First-principles data

Formula; Space group; System; Method; Remark; Result
Si dangling bond (three Si back bonds) near the interface of HfO2/SiO2/Si(001); -; 0.6 Å into the Si from interface 4, the lower (001) face of Si against SiO2, total charge 0, reaction: Si• + NH3 → Si-NH2 + H; hybrid DFT (HSE06); "one path at one site in one model; the bonds that change differ from those named; the released atom ends up bonded, not free; the products have a lower arrangement; not checked against measurements"; "reverse reaction barrier 0.43 eV; ΔE_rxn 1.06 eV"
hafnium silicate; I41/amd, #141; As_{Hf} center, each chemical potential set to the energy per atom of the pure element; r²SCAN with HSE06 band edges; not checked against measurements; "midgap formation energy 9.69 eV; ground-state defect charge for EF − EV = Eg/2 -1 e"
reaction Ni(tmeda)Cl2* + Si* → Ni(tmeda)Cl* + SiCl* on Si-terminated NiSi2(111); -; tmeda: tetramethylethylenediamine; RPBE//rev-vdW-DF2; further bonds break past the saddle; activation energy Ea (reference: reactants adsorbed separately) 0.67 eV
aqueous cleavage of the Si-O bond of SiF3-OSO2OH (a cluster model of SiO2 in sulfuric acid) by H3PO4; -; 3 extra explicit H2O, [etchant] = 1 M, associative pathway; LC-ωPBE-D3(BJ)/SMD//B3LYP-D4; this method missed its lab check; "overall free-energy barrier ΔG‡ (25 °C, largest climb from the reactants or any earlier minimum) 36.3 kJ mol⁻¹; per-bond log10 TST rate (rate in s⁻¹) for 1 M etchant at T = 25 °C 6.4"
an isolated pair of neutral Zn and Sr atoms; -; lowest electronic state found, head-on collision, by centre-of-mass energy; scalar-relativistic CCSD(T); not checked against measurements; "minimum internuclear distance at a collision energy of 1 eV 2.670 angstrom; minimum internuclear distance at a collision energy of 3 eV 2.246 angstrom; minimum internuclear distance at a collision energy of 100 eV 1.059 angstrom; minimum internuclear distance at a collision energy of 300 eV 0.817 angstrom; minimum internuclear distance at a collision energy of 1000 eV 0.606 angstrom; minimum internuclear distance at a collision energy of 3000 eV 0.4216 angstrom"
gas-phase reaction HfPh(OMe)3 → Hf(OMe)3 + Ph; -; -; a collision-limit estimate on CCSD(T)//PBE0-D3(BJ); not checked against measurements; "common logarithm of an upper bound on the high-pressure-limit rate constant in s⁻¹ at 200 °C -20.0; common logarithm of an upper bound on the high-pressure-limit rate constant in s⁻¹ at 300 °C -12.9; common logarithm of an upper bound on the high-pressure-limit rate constant in s⁻¹ at 400 °C -7.9"
α-cristobalite SiO2(101) with 4.9 NH2 per nm²; -; "band of the rock of CH3 bonded to Si (the highest in wavenumber of 3 such; 3 modes per cell) at the reacting site after the step N-H* + SiMe3(NMe2) → N-SiMe3* + HNMe2, 1.6 nm² cell"; rev-vdW-DF2; "not checked against measurements; one of several forms of this termination; the product may have lower forms"; IR intensity per cell with the field normal to the surface 43 km/mol
YRu2Si2; I4/mmm, #139; monocrystalline, zero surface specularity, mean over crystallographic orientations; RPBE + a Boltzmann size-effect model; "not checked against measurements; its bulk resistivity comes from a calculation that missed its lab check"; "295 K resistivity of a 5 nm-thick film 31.0 μΩ cm; 295 K resistivity of a 10 nm-thick film 24.1 μΩ cm; 295 K resistivity of a 20 nm-thick film 20.5 μΩ cm; 295 K resistivity of a 50 nm-thick film 18.4 μΩ cm"
a free-standing (-101) film of 4 cation layers cut from monoclinic (P21/c) HfO2; -; bare; HSE06 on r²SCAN+rVV10 geometries; "not checked against measurements; the film left that phase as it relaxed, and what it became depends on the search"; "slab energy in excess of the bulk crystal divided by the total area of both surfaces 1.405 J m⁻²; energy difference E − Em (m: bulk monoclinic P21/c phase) 760.2 meV per cation; vacuum-level difference ΔE_vac between the two sides (absolute value) 0.01 eV"
4H-SiC(0001), with one H on each top Si atom; -; "reaction Si-H* + Si2Cl6 → Si-Si(SiCl3)Cl2* + HCl (ligand exchange on a hydrogen-ended surface; SiCl3 = trichlorosilyl), 0.98 nm² surface cell"; r²SCAN+rVV10; "not checked against measurements; on the hexagonally stacked one of this polytype's two terraces"; "pre-reaction adsorption energy (negative = energetically favorable) -0.38 eV; E_rxn (non-interacting reactants to non-interacting products) 1.20 eV; reaction energy from isolated reactants to adsorbed products (before desorption) 0.99 eV; gaseous product desorption energy 0.20 eV"
prereaction complex for gas-phase formation of Rh(SiH3)2Cl(PF3)2 from RhCl(PF3)2 and Si2H6 by oxidative addition (OA); -; multiplicity = 1; PBE0-D3(BJ)//ωB97X-D3(BJ); not checked against measurements; relative enthalpy ΔH at 298 K (isolated reactants taken as zero) -100.2 kJ mol⁻¹
germanium–krypton neutral-atom pair in isolation; -; lowest-energy state found, with respect to the isolated atoms; scalar-relativistic r²SCAN; not checked against measurements; "E_int at R = 2 Å 2.742 eV; E_int at R = 2.2 Å 1.143 eV; E_int at R = 2.4 Å 0.402 eV; E_int at R = 2.6 Å 0.078 eV; E_int at R = 2.8 Å -0.049 eV"